First-principles data

| compound | theory | remark | segregation energy from the energetically most favorable site in bulk ruthenium (negative if exothermic) [eV] |
|---|---|---|---|
| H diffusion along the (11-23)[1-100] symmetric tilt grain boundary in hcp Ru | DFT (r2SCAN) | this method missed its lab check | -0.20 |